Computed values

Q: What does rev-vdW-DF2 give for CH3O adsorbed on Ru(0001) precovered with 3.1 Me-amd per nm² (1.59 nm² cell, Me-amd: N,N'-dimethylacetamidinate)?
A: The shortest bond from adsorbate O to surface Ru is 2.03 Å, the longest C-H bond length within the adsorbate is 1.15 Å and the C-O bond length within the adsorbate is 1.37 Å.